GGA-PBE run on Sr2ZrTiO6 (I4/m) finished: V/N = 13.2 Å³ per atom